DFT results

Mg2ZrPt3 in P-3m1, no. 164, point defect In_Mg (site 3 of 3), 1 in 12 by HSE06 (remark: doubtful: it includes the strain energy of another functional's geometry) => energy of substitution 0.40 eV
Pd12Au3Sb in P4/mmm, no. 123, point defect Pt_Au (site 1 of 2), 1 in 6 by r²SCAN+SOC (remark: doubtful: it includes the strain energy of another functional's geometry) => energy of substitution 0.25 eV
Ti2Ni-type Hf2Rh, point defect Sc_Hf (6-fold site), 1 in 16 by r²SCAN => energy of substitution 0.01 eV
L12 UAl3, point defect In_Al, 1 in 24 by r²SCAN (remark: not the ground state; doubtful: it includes the strain energy of another functional's geometry) => energy of substitution 0.22 eV
HfTi5N5 in C2/m, no. 12, point defect Nb_Hf, 1 in 4 by PBEsol => energy of substitution 1.13 eV
chalcopyrite CuGaTe2 in I-42d, no. 122, point defect Cr_Ga, 1 in 10 by PBEsol => energy of substitution 1.55 eV
LiO8 in P-1, no. 2, point defect K_Li, 1 in 4 by r²SCAN+D3(BJ) => energy of substitution -0.25 eV
Cu3AsS4 in P-43m, no. 215, point defect Bi_As, 1 in 4 by r²SCAN+D4 (remark: doubtful: it includes the strain energy of another functional's geometry) => energy of substitution -0.13 eV
LiLuC2O6 in R-3, no. 148, point defect Hg_Li, 1 in 4 by HSE06 (remark: doubtful: it includes the strain energy of another functional's geometry) => energy of substitution 5.36 eV
Pd3AuBi2Sb6 in R-3, no. 148, point defect Pb_Bi, 1 in 8 by HSE06 (remark: doubtful: it includes the strain energy of another functional's geometry) => energy of substitution 0.14 eV
Bi2O2Te in I4/mmm, no. 139, point defect Pt_Bi, 1 in 10 by HSE06 => energy of substitution 0.69 eV
Ba2Mg4Sn3Sb in P-4m2, no. 115, point defect Ge_Sb, 1 in 4 by r²SCAN+SOC (remark: doubtful: it includes the strain energy of another functional's geometry) => energy of substitution 0.67 eV
Ti4VAl2C3 in R3m, no. 160, point defect Si_C (site 2 of 3), 1 in 12 by PBEsol => energy of substitution 3.78 eV
Mg2ScZrAu2Ag2 in P-4m2, no. 115, point defect Ta_Zr, 1 in 4 by PET-OMat-S (machine-learned potential) => energy of substitution 1.55 eV
TaSn4Se10 in P-3m1, no. 164, point defect Cl_Se (site 2 of 5), 1 in 30 by rVV10 => energy of substitution -1.08 eV
ZrNiCuAl in F-43m, no. 216, point defect Ga_Al, 1 in 8 by PBEsol => energy of substitution 0.16 eV
Rh2Al5 in P63/mmc, no. 194, point defect Pt_Rh (9-fold site), 1 in 8 by AM05 (remark: doubtful: it includes the strain energy of another functional's geometry) => energy of substitution 0.07 eV
Ga2Al6N7P in P3m1, no. 156, point defect Mg_Al (site 6 of 6), 1 in 18 by HSE06 (remark: doubtful: it includes the strain energy of another functional's geometry) => energy of substitution 0.16 eV
TiAgZn6 in P4/mmm, Li substituting for Zn (next to 2 Ag, 2 Ti and 8 Zn), 1 in 24 by HSE06 => energy of substitution -0.01 eV
Fe3CoP4 in Pm, Mn substituting for Co, 1 in 4 by PBEsol => energy of substitution 0.21 eV
In3Ga2As2Sb3 in R3m, Ge substituting for As (next to 4 In), 1 in 8 by HSE06 => energy of substitution 1.20 eV
ScCuSnS3 in P21/m, Zn substituting for Cu, 1 in 6 by HSE06 => energy of substitution 0.67 eV
Ta4TiC5 in R-3m, no. 166, point defect P_C (site 2 of 3), 1 in 20 by r²SCAN+SOC (remark: doubtful: it includes the strain energy of another functional's geometry) => energy of substitution 2.10 eV
periclase (MgO), point defect Ge_Mg, 1 in 27 by optPBE-vdW => energy of substitution 5.33 eV